DFT results

When wurtzite GaN with Ge on 12.5% of the cation sites and compensating vacancies on 4.17% of the cation sites (stress-free, one quasi-random Ga40Ge6N48 cell, lowest unconstrained path found for polarization reversal in 48 formula units) is calculated with DFT (LDA) (remark: not checked against measurements), the switching barrier is 107.2 meV per formula unit. We ran optB88-vdW//r²SCAN+rVV10 on the reaction O-H* + HfI4 → O-HfI3* + HI on a-Ta2O5 (4.7 OH/nm²) (1.27 nm² supercell) (remark: r2SCAN+rVV10 missed its lab check on barriers; one patch of a glass that a learned potential made; the slab has a lower form) and found that its transition-state energy (relative to the separated reactants) is -1.64 eV. When gaseous SeOF2 (name: difluorooxoselenium) is calculated with ωB97M-V//ωB97X-D3(BJ), the O 2p share of the orbital emptied by vertical ionization is 72 %, the F 2p share of the orbital emptied by vertical ionization is 13 %, the Se 4s share of the orbital emptied by vertical ionization is 7 %, the Se 4p share of the orbital emptied by vertical ionization is 6 % and the root-mean-square radius of the orbital emptied by vertical ionization is 1.4 Å. When HfMo2 (Fd-3m) (r2SCAN structure) is calculated with LAK + Boltzmann transport with a constant relaxation time (remark: the same calculation in r2SCAN missed its lab check on Hall coefficients for a constant mean free path), the ordinary weak-field Hall coefficient at 295 K (negative if electron-like) is 0.974 ×10⁻¹⁰ m³/C. We ran LC-ωPBE-D3(BJ)/SMD//B3LYP-D4 on Al-O bond scission in Al(OH)2(H2O)-OSi(OH)3 (Al silicate cluster model) by H2O2 in water without O-O bond cleavage (explicit solvation by 3 further H2O, 1 mol dm⁻³ etchant, mechanism in which the metal first coordinates the new ligand) (remark: this method missed its lab check; includes the metal's uptake of water; the metal may hold too few waters; forms with a further bridge, which can be much lower, were left out) and found that its Gibbs energy of the reactant complex relative to the separated reactants (25 °C) is -7.9 kJ/mol, its Gibbs energy of the first transition state relative to the separated reactants (Al-O forms, 25 °C) is 4.8 kJ/mol, its Gibbs energy of the first intermediate relative to the separated reactants (with the bond whole and a new group other than water on the metal, 25 °C) is 6.2 kJ/mol, its Gibbs energy of the second transition state relative to the separated reactants (H transfer, 25 °C) is 15.3 kJ/mol, its Gibbs energy of the second intermediate relative to the separated reactants (with the bond whole and a new group other than water on the metal, 25 °C) is 9.8 kJ/mol and its Gibbs energy of the third transition state relative to the separated reactants (H transfer, 25 °C) is 39.7 kJ/mol. When a Ru atom (in C10H9Ru; bonded to 10 C) of reacted RuCp2 (split into C10H9Ru (on Co) and H (on Co)) on bare Co(0001) (coverage 1.19 per nm²) is calculated with r²SCAN+rVV10 (remark: other products may be lower), the shortest bond length Ru-C is 2.16 Å, the longest bond length Ru-C is 2.23 Å and the height above the adsorbate-free surface's top heavy atom is 3.4 Å. We ran RPBE + harmonic transition-state theory on rescaled r²SCAN geometries and vibrations on interstitial F diffusion in Ti (P63/mmc) (fast-diffusion direction, little anisotropy, 1 bar F2 atmosphere, dilute-limit model excluding compound formation) (remark: not checked against measurements; beyond the dilute limit, so only a formal value) and found that its log10 of the permeability in atoms/(m s) (100 °C) is 42.9, its log10 of the permeability in atoms/(m s) (400 °C) is 31.9 and its log10 of the permeability in atoms/(m s) (800 °C) is 27.0. When the gas-phase dissociative ionization e⁻ + MoMeF3 → MoF3 + CH3⁺ + 2 e⁻ is calculated with B2GP-PLYP-D3(BJ)//ωB97X-D3(BJ) (remark: not checked against measurements), the thermochemical threshold energy at 0 K is 12.04 eV. We ran rev-vdW-DF2 on Mo(OH)Cl4 adsorbed on Mo/Si-terminated tetragonal MoSi2(110) and found that its Mo-O bond length within the adsorbate is 2.05 Å and its O-H bond length within the adsorbate is 0.98 Å. We ran RPBE//rev-vdW-DF2 on the decomposition of surface-bound CH2CO to surface-bound CH2C and oxygen adatom on Rh(211) (remark: not checked against measurements) and found that its reaction energy (each species adsorbed separately) is -0.36 eV. When Sc on Si's site in 4H-SiC (P63mc) (4H polytype, quasi-cubic (k) Si site, charge -1, no free-carrier scattering, 1e20 defects/cm³) is calculated with r²SCAN + T-matrix and Boltzmann transport (remark: this method missed its lab check on dopants that give free carriers; the defect's scattering is probably a little low), the mean phonon-defect scattering rate from the force-constant change alone (2 THz) is 0.24 ns⁻¹, the mean phonon-defect scattering rate from the force-constant change alone (3 THz) is 1.3 ns⁻¹, the mean phonon-defect scattering rate from the force-constant change alone (4 THz) is 5.5 ns⁻¹, the mean phonon-defect scattering rate from the force-constant change alone (6 THz) is 110 ns⁻¹, the mean phonon-defect scattering rate from the force-constant change alone (8 THz) is 130 ns⁻¹ and the mean phonon-defect scattering rate from the force-constant change alone (12 THz) is 44 ns⁻¹. When a C atom (in C2H5O; bonded to 2 H, O and C) of reacted Si(OEt)4 (split into C6H15O3Si (on Al and Ru) and C2H5O (on Al and Ru)) on clean (110) surface of RuAl (adsorbed at an areal density of 1.00/nm²) is calculated with RPBE ΔSCF on r²SCAN+rVV10 geometries (remark: not checked against measurements; other products may be lower), the core-level C 1s binding-energy shift (relative to C bonded to 2 H, O and C in gaseous Si(OEt)4, after adding the adsorbate-free surface's work function) is -1.40 eV. We ran r²SCAN+rVV10 on single Ti atom on freestanding 1H-WSe2 monolayer with two adjacent Se vacancies in the top Se layer (as adsorbed, bottom-side approach) and found that its Bader charge of Ti is 1.35 e, its Hirshfeld moment of Ti is 0.00 μB, its net spin moment is 0 μB, its shortest Ti-Se distance is 2.31 Å and its shortest Ti-W distance is 2.48 Å. We ran LAK ΔSCF on r²SCAN geometries on a Zn atom (neighbours O at 1.92, 1.94, 1.96 and 2.15 Å; nearest metal In at 2.88 Å; 3.4 Å from the defect) at an O vacancy (charge +2; the missing O was bonded to 2 Ga and 1 Zn; nearest metals Zn at 1.8 Å, Ga at 2.2 Å, Ga at 2.3 Å, Zn at 2.9 Å and Zn at 3.4 Å) in amorphous InGaZnO4 (remark: not checked against measurements; a learned potential made the glass; without the cell's charged background, about 0.2 eV higher per unit of positive charge) and found that its core-level Zn 2p binding-energy shift (relative to its element's mean in the defect-free film) is -0.13 eV. When the hop of a single Ir impurity into an adjacent Ru vacancy in Ru (P63/mmc) (jump distance 2.7 Å, fractional displacement (1, 1, 0)) is calculated with LAK + a wind-force scattering model (remark: the same calculation in r2SCAN missed its lab check; its sign is often wrong in transition metals), the electron-wind coefficient K, the wind's effective charge times the resistivity (negative if pushed along the electron flow) (current along the jump) is 47 μΩ cm. When monolayer BN on a polar monolayer of α-In2Se3-type Al2Se3 (√7×√7 on √3×√3 cells, rotated by 11°, the polar layer strained to fit, the polar layer's dipole towards BN, which lies on its fourfold side) is calculated with optB86b-vdW (remark: not checked against measurements), the interlayer binding energy is 18.14 meV/Å², the interlayer spacing between the facing atomic planes is 3.470 Å and the electrostatic potential step (vacuum above minus below) is 1.840 V. When the reaction Mo(acac)3(g) + 9/2 CH3CH2OH(g) → Mo(s) + 21/2 CH3CHO(g) + 3/2 C2H4(g) (acac: acetylacetonate) is calculated with optB88-vdW//rev-vdW-DF2 (remark: this method missed its lab check, putting depositions too far uphill), the electronic reaction energy is 7.34 eV, the reaction free energy with each gas at 1 bar (200 °C) is 0.90 eV, the reaction free energy with each gas at 1 bar (300 °C) is -0.25 eV and the reaction free energy with each gas at 1 bar (400 °C) is -1.39 eV. We ran r²SCAN+rVV10 on borazine adsorbed on bare Cu(111) (coverage 1.14 per nm², intact) and found that its deformation energy of the surface is 0.09 eV, its deformation energy of the adsorbate is 0.21 eV, its interaction energy of the deformed adsorbate and surface is -1.30 eV and its nonlocal dispersion term of the adsorption energy is -0.62 eV. When N_O in amorphous In-Ga-Zn-O (In:Ga:Zn = 3:1:2) (on the oxygen site formerly bound to gallium at 1.85 Å, zinc at 2.02 and 2.05 Å and indium at 2.11 Å) is calculated with DD-PBE0 (remark: a learned potential made the glass; not checked against measurements, and a related check on crystals missed; a single hole may be bound too weakly; one site in one model; includes a lasting rearrangement of the glass), the effective correlation energy U is -0.60 eV. We ran r²SCAN + Boltzmann transport with a constant mean free path on LiRhSn4 (I4/mcm) (DFT-r2SCAN optimised crystal structure) (remark: this method missed its lab check; a component's sign depends on the scattering that is assumed; may not be converged; the bands' parts of the mean Hall coefficient nearly cancel, so unequal scattering could change even its sign; so anisotropic that a polycrystal's value can lie far from the mean) and found that its ordinary weak-field Hall coefficient at 295 K (negative if electron-like) (field along a) is -3.63 ×10⁻¹⁰ m³/C, its ordinary weak-field Hall coefficient at 295 K (negative if electron-like) (field along c) is 5.82 ×10⁻¹⁰ m³/C and its ordinary weak-field Hall coefficient at 295 K (negative if electron-like) (averaged over directions) is -0.481 ×10⁻¹⁰ m³/C. We ran TASK on r²SCAN geometries on hexagonal SiC (4H, P6₃mc) containing 3.8×10²⁰ As atoms/cm³ in place of 0.781% of the Si atoms (ordered array of neutral impurities on quasi-cubic (k) sites, 4 nearest-neighbor C, pure host's r2SCAN lattice, local symmetry 3m, spin-orbit coupling neglected) (remark: the same calculation in HSE06 missed its lab check; another form is close in energy, and other methods may prefer it; the Fermi level is uncertain) and found that its Fermi level above the valence band edge is 3.167 eV. We ran optB88-vdW//r²SCAN+rVV10 on SiH2I2 adsorbed on a full inhibitor layer of butanethiol (bound by BuSH → C4H9S* + ½ H2; 5.6 per nm²) on bare TiN(100) slab (1.78 nm² supercell) (remark: not checked against measurements; the reference layer relaxed to a lower form) and found that its molecular adsorption energy (negative if bound) is -0.40 eV. We ran RPBE on rescaled rev-vdW-DF2 geometries on one I atom filling a single Co vacancy 3.8 Å beneath the Co/Si-terminated (110) facet of CoSi2 (remark: the same calculation in rev-vdW-DF2 missed its lab check on pure metals) and found that its substitution energy (I taken from gaseous HI minus ½ H2, Co returned to ferromagnetic solid Co) is 5.30 eV. We ran HSE06 ΔSCF on r²SCAN+rVV10 geometries on a C atom (bonded to 3 H and N; one of 3 alike) of intact adsorbed NMe3 on pristine α-Al2O3(0001) (adsorbed at an areal density of 0.73/nm²) (remark: not checked against measurements) and found that its core-level C 1s binding-energy shift (relative to C bonded to 3 H and N in gaseous NMe3) is 0.16 eV. When the aqueous cleavage of the Si-Si bond of Si(AsH2)(SiH3)(OH)-SiH3 (a cluster model of silicon with arsenic) by water (direct reaction in pure water with 3 more waters included explicitly, no intermediate adduct) is calculated with PBE0-D3(BJ)/SMD//B3LYP-D4 (remark: this method missed its lab check), the Gibbs energy barrier at 25 °C (largest rise from the reactants or any minimum reached first) is 107.6 kJ/mol and the log10 of the Eyring rate per bond in s⁻¹ (25 °C, in pure water) is -6.1. We ran DFT (LDA) on AlN in the flat-layer P6_3/mmc-type hexagonal structure (planarity imposed), 16.7% of cation sites occupied by La (εxx = εyy = 0% referred to the wurtzite phase's (0001) plane, one SQS realization, Al40La8N48) (remark: not checked against measurements) and found that its lattice constant a is 3.224 Å and its lattice constant c is 5.085 Å. We ran DFT-PBEsol on Rh_3 cluster on the clean m-HfO2(-111) surface (minimum-energy configuration found, non-reacted with the surface) (remark: the same calculation in r2SCAN+rVV10 missed its lab check) and found that its energy per atom relative to the bulk metal is 2.55 eV and its binding energy per atom against free atoms (positive if bound) is 4.13 eV. When the gas-phase reaction RuOF4 + SiH3N(CH3)2 → RuO(N(CH3)2)F3 + SiH3F is calculated with ωB97X-D3(BJ), the Ru-N distance (new bond in the first product) is 1.82 Å, the Ru-N Mayer bond order (new bond in the first product) is 1.20, the Hirshfeld charge on the Ru in the first product is 0.90 e, the Si-F distance (new bond in the second product) is 1.61 Å, the Si-F Mayer bond order (new bond in the second product) is 1.06 and the Hirshfeld charge on the Si in the second product is 0.43 e. When the gas-phase dissociative ionization e⁻ + Ta(OEt)4 → Ta(OEt)3 + OEt⁺ (rearranged) + 2 e⁻ is calculated with B2GP-PLYP-D3(BJ)//ωB97X-D3(BJ) (remark: not checked against measurements), the thermochemical threshold energy at 0 K is 10.12 eV. When dissociative electron attachment to gas-phase Ge(SiCl3)Cl3 yielding Ge(SiCl3)Cl2⁻ + Cl is calculated with PBE0-D3(BJ)//ωB97X-D3(BJ) (remark: not checked against measurements), the thermochemical threshold energy at 0 K is 0.18 eV. When the gas-phase reaction Ta(NEt2)5 → TaH(NEt2)4 + EtN=CHMe is calculated with r²SCAN-D4//PBE0-D3(BJ) (remark: not checked against measurements), the reaction enthalpy at 298 K is 120.7 kJ/mol. When a H_i-F_O pair in HfZrO4 (Pc) (polar orthorhombic phase, Hf and Zr in alternate (001) planes, charge +1, spin 1/2, on the O site with 1 Hf and 2 Zr at a mean 2.11 Å, about C1 symmetry, nucleus: Zr with 7 O at 2.07 to 2.21 Å, 3.34 Å from the atom with the most spin) is calculated with hybrid DFT (HSE06) (remark: hardly checked against measurements for such a metal; this charge is never the stable one; the orbital term is left out, and may be large; the isotropic part lacks core polarization), the axial ⁹¹Zr hyperfine coupling b (A∥ = a + 2b) is -2.58 MHz.